DFT results

Ti$_{2}$InC MAX phase, at a pressure of 12 GPa | CHGNet 0.3.0 (machine-learned potential) | volume: 14.1 Å³/atom